Simulation summary

- hexagonal lanthanum(III) oxide, Va_La, spin-1/2 center with charge 0 and roughly C1 symmetry: DD-PBE0 on HSE06 geometries (remark: a lower, rearranged state exists; the state is in doubt) net spin on all the La atoms 0.00 electrons, net spin on all the O atoms 1.00 electrons